DFT results

Formula & Symmetry & Method & Calculated density [g/cm3] & Energy relative to competing phases [meV per atom] & Atomization energy per atom [eV per atom] & DOS at the Fermi level [per eV per atom] \\
\hline
Mg₂RhPt & Fm3̄m & r2SCAN meta-GGA & 9.61 & -12 & 4.37 & 0.33 \\